[mBEEF] RuFe₂CrTa₂ in C2/m (remark: doubtful: it includes the strain energy of another functional's geometry): ΔE_mix vs. R3̄m Ta₂CrFe₃ and R3̄m Ta₂CrRu₃ = -21.62 meV per atom